Calculated properties

Crystal  Space group  System  Method  Theoretical surface electronic gap [eV]
orthorhombic TaGaO4(010) slab  #65  top layer O, then GaTaO2  DFT (r2SCAN)  2.54
Zn2P2Se6  R-3  (0001) surface, ending in 3 Se over P  r²SCAN+rVV10  1.67
tetragonal MoLu2O6(103) slab  #121  top layer O, then O and Lu  DFT (r2SCAN)  3.42
orthorhombic ordered Mg0.25Cd0.75Te(010) slab  #38  top layer a half-occupied layer of Cd2Te2, then MgCdTe2  r²SCAN+rVV10  1.53